First-principles data

formula; space group; system; functional; remark; net magnetic moment [μB/atom]; experimental value
FeNi4; Immm; -; vdW-DF-cx; -; 0.98; FeNi4 (fcc, Fm-3m): saturation moment per atom = 1 μB (0 K)
MgMnGe(001) surface; P4/nmm; 12.9 Å thin film; GGA-PBEsol; -; 0.64; -
O1-cobalt dioxide; P-3m1; atomically thin sheet, 2 layers thick; optB88-vdW; -; 0.31; -
L12 Fe3Pd(111) surface; Pm-3m; 4.3 Å thin film; GGA-PBE; -; 2.25; -
NiPt(11-20) surface; R-3m; 9.4 Å thin film; GGA-PBEsol; -; 0.54; -
Fe2CoNi; P4/mmm; -; GGA-PBE; -; 1.95; -
CdMnTe2; P3m1; (11-20) surface, 6.8 Å film; GGA-PBEsol; not the ground state; 1.25; -
NiAs-type CrSb; P63/mmc; -; GGA-PBEsol; -; 1.40; -
dhcp cobalt; P63/mmc; -; LDA; -; 1.59; Co (fcc, Fm-3m): saturation moment per atom = 1.7 μB (approximate value)
vanadium(III) oxyfluoride; Pmmn; atomically thin sheet, number of layers: 1; PBE+D3(BJ); -; 0.67; -
CoAg; P-6m2; (11-20) surface, 5.3 Å film; GGA-PBEsol; -; 0.85; -
CoPt; R-3m; (11-20) surface, 9.3 Å film; GGA-PBEsol; -; 1.12; -
TiAu3(100) surface; I4/mmm; 6.4 Å thin film; GGA-PBEsol; -; 0.00; -
TaFe3; Fm-3m; -; RPBE; -; 1.29; -
BiVN2F2; Cmmm; (010) surface, 11.3 Å film; GGA-PBE; -; 0.13; -
MnFe2Ni3; P2/m; -; LDA; -; 1.58; -
AlB2; -; (11-20) film, about 8 Å thick, with Mn for the outermost Al; LDA; -; 0.28; -
Co4NiPt2Cu5; Pmm2; -; GGA-PBE; -; 0.65; -
B19 TiAu(110) surface; -; 4.9 Å thin film; RPBE; -; 0.51; -
YNi; -; (001) film, about 11 Å thick, with Cr for the outermost Ni; GGA-PBEsol; -; 0.53; -
Ir5CoAl6(010) surface; Cmmm; 12.7 Å thin film; GGA-PBE; -; 0.02; -
1T-Li2MnO2(0001) surface; -; 20.9 Å thin film; GGA-PBEsol; -; 1.00; -
MgFeO2(11-20) surface; R-3m; 8.9 Å thin film; GGA-PBEsol; -; 1.00; -
FeCoNi(100) surface; Imm2; 3.7 Å thin film; RPBE; -; 1.84; -